Rb2O3 (space group I-43d); DFT (PBE); ΔEf -0.9 eV/atom [experimental value: formation enthalpy = -508.7 kJ/mol (298 K)]
Li₂MgGe (space group Fm3̄m); DFT (PBE); ΔEf -0.3 eV/atom
La₂CI₂ (space group P2/m); r2SCAN+rVV10; ΔEf -1.2 eV/atom
KMgP (space group P4/nmm); DFT (r2SCAN); ΔEf -0.8 eV/atom